{"formula": "delafossite copper gallium oxide", "sg": "R-3m", "case": "element: Cu", "xc": "harmonic phonons in HSE06 (as a correction to r²SCAN's)", "rms vibrational amplitude of copper along a single axis at 0 K with the HSE06 hybrid functional [Å]": 0.0459, "rms vibrational amplitude of copper along a single axis at 298 K with the HSE06 hybrid functional [Å]": 0.093}
{"formula": "zinc rhodium oxide", "sg": "Fd-3m", "xc": "Boltzmann equation in r²SCAN", "fraction of the phonon thermal conductivity carried by interband tunneling at 300 K (r2SCAN BTE) [%]": 0.79, "max-to-min anisotropy ratio of the phonon thermal conductivity at 300 K from r²SCAN BTE calculations": 1.00, "lowest principal lattice thermal conductivity at 300 K from the phonon Boltzmann equation with r2SCAN force constants [W/m-K]": 52.38, "r2SCAN average phonon linewidth-to-frequency ratio at 300 K [%]": 0.3, "κ_l,avg (300 K, phonon BTE, r2SCAN) [W/m-K]": 52.38}
{"formula": "Sr4Ru3O12", "sg": "Pmn2_1", "xc": "r²SCAN", "magnetic moment per atom [Bohr magnetons per atom]": 0.1}
{"formula": "rock salt tin arsenide", "sg": "Fm-3m", "xc": "r²SCAN", "density ρ [g/cc]": 6.76, "energy above the convex hull of competing phases [meV/atom]": 26, "energy of cohesion [eV per atom]": 3.09, "N(E_F) [per eV per atom]": 0.31}
{"formula": "Ni34Tc3O40", "sg": "I4/mmm", "xc": "r²SCAN+U", "heat of formation [eV per atom]": -1.3}
{"formula": "LiGaTeS", "sg": "Pna2_1", "case": "temperature: 300, mass of: Li, mass: 107.9", "xc": "Boltzmann equation in r²SCAN, with Li's mass set to 107.9", "r2SCAN Boltzmann-transport lattice thermal conductivity κ_lat at 300 K, averaged over x, y and z, with the mass of one element artificially changed [W/m-K]": 2.25, "r2SCAN Boltzmann-transport lattice thermal conductivity κ_l along the best-conducting direction at 300 K after mass substitution on one element [W/m-K]": 2.52, "minimum over directions of the lattice thermal conductivity κ_l at 300 K from r2SCAN Boltzmann transport with mass substitution on one element [W/m-K]": 2.09, "ratio of κ_ph along the most conductive direction to that along the least conductive at 300 K with one element assigned a different mass (Boltzmann transport, r²SCAN meta-GGA)": 1.20, "mean phonon thermal conductivity of the isotopically pure crystal at 300 K from the Boltzmann transport equation in r2SCAN, with the mass of one element altered [W/m-K]": 2.30, "mean fractional linewidth ⟨Γ/ω⟩ at T = 300 K from the phonon BTE (r2SCAN, one element assigned a different mass) [%]": 2.25}
{"formula": "Ca5GeSi2", "sg": "I4/mcm", "case": "(112) surface", "xc": "PBEsol", "specific surface energy [J/m^2]": 0.8}
{"formula": "double perovskite NaLa2TaO6", "xc": "r²SCAN", "high-frequency dielectric constant ε_∞ (r2SCAN)": 4.22}
{"formula": "CuMnCl3", "sg": "R-3", "xc": "r²SCAN+U+rVV10", "largest site-resolved magnetic moment [μB]": 4.49, "saturation magnetization [T]": 0.00, "E(lowest non-FM order) − E(FM) [meV per magnetic atom]": -1}
{"formula": "In2Te2S", "sg": "Cc", "xc": "Boltzmann equation in r²SCAN+rVV10", "fraction of the phonon thermal conductivity carried by interband tunneling at 300 K (r2SCAN BTE) [%]": 2.42, "max-to-min anisotropy ratio of the phonon thermal conductivity at 300 K from r²SCAN BTE calculations": 1.72, "lowest principal lattice thermal conductivity at 300 K from the phonon Boltzmann equation with r2SCAN force constants [W/m-K]": 1.64, "average relative linewidth ⟨Γ/ω⟩ at 300 K from the r2SCAN phonon Boltzmann equation [%]": 1.85, "κ_l,avg (300 K, phonon BTE, r2SCAN) [W/m-K]": 2.19}
{"formula": "YAl2Ge2", "sg": "P-3m1", "xc": "G₀W₀@r²SCAN", "hot-electron lifetime at 2 eV (G0W0) [fs]": 7.2, "inelastic mean free path (IMFP) of 2 eV electrons from G₀W₀ [nm]": 4.5, "inelastic mean free path (IMFP) of 5 eV electrons from G₀W₀ [nm]": 1.24, "quasihole lifetime at 2 eV from one-shot GW [fs]": 17.5, "hole IMFP at 2 eV (G0W0) [nm]": 10.0}
{"formula": "double perovskite Ca2NiWO6", "case": "temperature: 300", "xc": "Boltzmann equation in the hybrid HSE06", "mean relative phonon linewidth at 300 K (BTE, HSE06) [%]": 2.27, "κ_C/(κ_P + κ_C) at 300 K (phonon BTE, HSE06) [%]": 10.45}